Calculated properties

monoclinic ZnMnHg2S2Se2 (Cm); optB88-vdW (remark: not the ground state; doubtful: it includes the strain energy of another functional's geometry); energy of mixing from HgZnSSe and HgMnSSe in the Cm structure -8.751 meV/atom